At the hybrid DFT (HSE06) level, K2C2O4 [Pbam] shows a calculated least direct gap of 4.43 eV.
According to hybrid DFT (HSE06), BaAl2Se4 [No. 66] has a calculated least direct gap of 4.13 eV.